compound & space group & case & theory & electron affinity (EA) [eV] \\
\hline
Ag2HgI4 & I-42m & (101) surface, 11.3 Å film & LDA & 4.43 \\